DFT results

| compound | system | method | remark | result |
|---|---|---|---|---|
| vacant O site near the interface of (001)-oriented monoclinic HfO2 on amorphous SiO2 | in the amorphous SiO2, 6.2 Å away from interface 1 | TASK | one site in one model; includes a wider rearrangement of the stack; the same calculation in HSE06 missed its lab check | transition level above valence band of monoclinic HfO2 (+2/0) 3.71 eV |
| amorphous InGaZnO4 with a low mass density of 5.24 g cm⁻³ | O atom (bonded to 1 In, 1 Ga and 1 Zn; 3.98 Å from the defect) at interstitial H (charge +1; as a hydroxyl; nearest metals Zn at 2.4 Å, Zn at 2.4 Å, Zn at 2.7 Å, In at 2.8 Å and Ga at 2.9 Å) | LAK on r2SCAN geometries | such values missed their lab check; a learned potential made the glass; includes a lasting rearrangement of the glass | quadrupole coupling C_Q of ¹⁷O 5.06 MHz |
| monoclinic ZrO2 | silicon replacing zirconium next to silicon replacing zirconium, charge +1, spin 1/2, about C1 symmetry, nucleus: Zr with 7 O at 2.05 to 2.26 Å, 2.21 Å from the atom with the most spin | r2SCAN on HSE06 geometries | the isotropic part is numerically unsure by about 3 MHz; the isotropic part lacks core polarization; in a test radical the isotropic part was over 25% off the all-electron value | isotropic ⁹¹Zr hyperfine coupling a 10.1 MHz |
| c-In2O3 | hafnium replacing indium next to magnesium replacing indium, ground-state configuration in each charge state | HSEsol | not checked against measurements | lowest principal value of the elastic dipole (positive if it expands the crystal) (charge 0) -6.8 eV; middle principal value of the elastic dipole (positive if it expands the crystal) (charge 0) -6.2 eV; highest principal value of the elastic dipole (positive if it expands the crystal) (charge 0) -5.8 eV |
| gadolinium-doped GaN, hexagonal BN-like polymorph with planarity enforced, 33.3% cation-site doping | epitaxial constraint: wurtzite-phase (0001), biaxial strain +2%, single quasirandom configuration, Ga32Gd16N48 | DFT-LDA | not checked against measurements | lattice constant a 3.441 Å; lattice constant c 4.992 Å |
| amorphous Ir54Ta36N10 | melt-quenched, atoms at rest | PBEsol + Kubo-Greenwood | the same calculation in r2SCAN missed its lab check on glasses; a learned potential made the glass | residual resistivity 190 μΩ cm |
| Co atom added to borophosphosilicate glass (3 B : 2 P : 14 Si) | q = +2, EF = Eg/2 above the VBM, average of the lowest-energy sites of all cells | DD-PBE0 on r2SCAN geometries | not checked against measurements; the glass is a bond-switching model | solution energy (against a free Co atom) -2.96 eV |
| SnS-type monolayer of Si2SeTe (Si and Se above, Si and Te below) | polar distortion along zigzag, clamped to the polar-phase lattice constants | r2SCAN+rVV10 | not checked against measurements; the gap closes away from the polar form, so it's sensitive to the k-mesh | energy relative to the polar form 356.87 meV per 4-atom cell |